DFT results

Lu2MoO6 (I-42m)
functional: PET-MAD-S 1.6 (machine-learned potential)
minimum optical phonon frequency ω_min at the Γ point (imaginary modes negative): 71.08 cm⁻¹

Cd4ZnSe5 (cadmium zinc selenide) (R3m, No. 160)
functional: GGA-PBEsol
minimum optical phonon frequency ω_min at the Γ point (imaginary modes negative): 24.68 cm⁻¹

Ag-Zn-Ga compound Ag6ZnGa5 (C2/m, No. 12)
functional: GGA-PBEsol
minimum optical phonon frequency ω_min at the Γ point (imaginary modes negative): 56.82 cm⁻¹

Ni8N (nickel nitride) (Fm-3m, No. 225)
functional: MACE-MPA-0 (machine-learned potential)
minimum optical phonon frequency ω_min at the Γ point (imaginary modes negative): 111.0 cm⁻¹

BaZrPd2Sb2 (barium zirconium palladium antimonide) (P-3m1, No. 164)
functional: PET-OMAD-S (machine-learned potential)
minimum optical phonon frequency ω_min at the Γ point (imaginary modes negative): 71.24 cm⁻¹

Ta5Mo4Co (P4/mmm)
functional: EAM (force field)
minimum optical phonon frequency ω_min at the Γ point (imaginary modes negative): 51.23 cm⁻¹

Hf2Sn2PtSe10 (hafnium tin platinum selenide) (Cm, No. 8)
functional: rVV10
minimum optical phonon frequency ω_min at the Γ point (imaginary modes negative): 28.20 cm⁻¹

Sr2CaI6 (strontium calcium iodide) (C2/m, No. 12)
functional: PET-MAD-S 1.6+D3(BJ) (machine-learned potential)
minimum optical phonon frequency ω_min at the Γ point (imaginary modes negative): 15.03 cm⁻¹

In4GaAsSb4 (R3m, No. 160)
functional: GGA-PBEsol
minimum optical phonon frequency ω_min at the Γ point (imaginary modes negative): 25.68 cm⁻¹

TaNb4Ge3 (I4/mcm)
functional: GGA-PBEsol
minimum optical phonon frequency ω_min at the Γ point (imaginary modes negative): 83.04 cm⁻¹

Hf-Ru-Cu compound Hf3RuCu2 (P4/mmm, No. 123)
functional: PET-OMAD-S (machine-learned potential)
minimum optical phonon frequency ω_min at the Γ point (imaginary modes negative): 65.59 cm⁻¹

K3NbSe2Te2 (Fmm2, No. 42)
functional: GGA-PBEsol
minimum optical phonon frequency ω_min at the Γ point (imaginary modes negative): 46.94 cm⁻¹